Calculated properties

formula & space group & system & method & remark & result & measured \\
\hline
BaCdS₂ & Pnma & - & r2SCAN & - & magnetization M 0.00 μB per atom & - \\
inverse Heusler Fe2CoSi & F-43m & - & PBEsol & - & bulk elastic modulus 248 GPa & - \\
Al₃C₅Zr₃ & P6₃/mmc & - & PBEsol & - & ρ 5.21 g/cm^3; formation energy with respect to competing phases -3 meV atom⁻¹; DOS at EF 0.09 per eV per atom & density 5.02 g/cm³ (ceramic) \\
(011̄2)-oriented rhombohedral bismuth ferrite surface & R3c & - & r2SCAN+rVV10 & - & surface formation energy 0.90 J m-2 & - \\
IPrTe & Pmmn & interstitial N atom (Nᵢ) & r2SCAN+rVV10, against HSE06's band edges & 4f levels left out & acceptor level position above Ev 0.76 eV; distance of the deepest charge transition level from the closer band edge 0.76 eV & - \\
Au₃K₂Pb & Pmma & - & r2SCAN & - & rigidity modulus 9 GPa; modulus of elasticity in tension 24 GPa & - \\
(110)-oriented Mg₂O₄Zr surface & P4₁22 & - & r2SCAN & on (110), next to Mg and O & kinetic barrier to dissociative adsorption of H₂ gas with the r2SCAN meta-GGA 0.473 eV; energy barrier for H₂ dissociation from the molecularly adsorbed state (r²SCAN) 0.60 eV; ETS(H₂ dissociation, r²SCAN) 0.47 eV; dissociative chemisorption energy of H₂ with fragments on neighbouring sites at the r²SCAN level 0.21 eV & - \\
RbCu2VS4 & Ama2 & - & r2SCAN, averaged at 300 K, over all directions & - & direction-averaged hole mass 1.88 mₑ & - \\
MgTe₄Zr₂ & P1̄ & - & r2SCAN & - & average volume per atom 28.4 Å3/atom & - \\
AlCuNi & P3̄m1 & - & r2SCAN & - & bulk elastic modulus 168 GPa & - \\
SrAl2S4 & Cccm & - & an optimally tuned hybrid (PBE-based, with a spin-orbit correction) & - & calculated band gap indirectness (E_dir − Eg) from the optimally tuned hybrid 0.02 eV & - \\
(201̄)-oriented Bi₈Lu₇O₃₂Rh surface & C2 & - & r2SCAN & may be polar & surface formation energy 1.01 J m-2 & - \\